Computed values

At the r²SCAN with HSE06 band edges level, a sulfur self-interstitial (S_i) in orthorhombic Hf2N2S (Immm) (growth conditions giving the lowest defect formation energy) (remark: further charges may be stable) shows a defect formation enthalpy with the Fermi energy at midgap of 1.65 eV.

At the DFT-r2SCAN level, hexagonal Co12Hf2P7 (P-6) shows a Co–P nearest-neighbor distance of 2.11 Å and a Hf–P nearest-neighbor distance of 2.74 Å.

According to DFT-HSE06, the (010) monoclinic BaBi2LaS6 surface (P21/c) (top layer BaS, then BaS, from the bulk band edges) has an ionization energy of 4.35 eV.

According to r²SCAN with HSE06 band edges, sulfur-site nitrogen (N_S) in orthorhombic cobalt antimony sulfide (Pbca) has a number of unpaired electrons (q = 0) of 1 and a number of unpaired electrons (q = -1) of 0.00.